First-principles data

Compound; Space group; Case; Theory; Remark; Result
monoclinic Cu4SSn2Te5; Cm; -; PBEsol; -; DOS within ~0.4 eV of EF 0.560 states/eV per atom
orthorhombic CuMnZr2; Immm; -; r²SCAN-L; -; DOS within ~0.4 eV of EF 0.853 states/eV per atom
monoclinic S4Se4Sn3Ti; P2/m; -; rev-vdW-DF2; -; DOS within ~0.4 eV of EF 0.211 states/eV per atom
hexagonal CrN2Zr; P-6; -; r2SCAN; -; DOS within ~0.4 eV of EF 0.452 states/eV per atom
hexagonal AsHfSbZr; P-6m2; -; PBEsol; -; DOS within ~0.4 eV of EF 0.282 states/eV per atom
trigonal PtSe4Ta; P-3m1; 50% unlike-species pairs, P-3m1 ordering; LAK; doubtful: the cell's symmetry or starting geometry may have kept it from a lower structure; DOS within ~0.4 eV of EF 0.443 states/eV per atom
trigonal C7Ge9; P3m1; -; TM; -; DOS within ~0.4 eV of EF 0.242 states/eV per atom
monoclinic AsPb; C2/m; -; r2SCAN; -; DOS within ~0.4 eV of EF 0.189 states/eV per atom
rhombohedral AgCr6Se8; R-3; -; rMS-RPBEl; -; DOS within ~0.4 eV of EF 0.540 states/eV per atom
TaNbS4; P-3m1; +2% biaxial strain in the (0001) plane, other dimensions held; r2SCAN; -; DOS within ~0.4 eV of EF 0.679 states/eV per atom
orthorhombic ReS8WZr2; Pmm2; +4.5% shear deformation between [100] and [001]; HSE06; -; DOS within ~0.4 eV of EF 0.177 states/eV per atom
orthorhombic RhSn2; Cmce; ε = +2% along [100], all other strain components zero; PBEsol; doubtful: the average over energy may be far from the value at the Fermi level itself, and can even change the other way; DOS within ~0.4 eV of EF 0.382 states/eV per atom
orthorhombic PtSiTa; Pnma; (001) biaxial strain, ε = +0.75%; PBEsol; -; "DOS within ~0.4 eV of EF 0.516 states/eV per atom; elastic strain energy 1.863 meV/atom; average in-plane stress (σxx + σyy)/2 (tensile > 0) 2.696 GPa"
orthorhombic In7Pb5; Pmm2; (001) biaxial strain, ε = +2.25%; HISS; -; "DOS within ~0.4 eV of EF 0.422 states/eV per atom; average in-plane stress (σxx + σyy)/2 (tensile > 0) 0.642 GPa"
tetragonal CaCd3O6Sn2; P4mm; -; rev-vdW-DF2; -; DOS within ~0.4 eV of EF 0.144 states/eV per atom
TiCoNiAl; P4222; -; PBEsol; -; DOS within ~0.4 eV of EF 0.833 states/eV per atom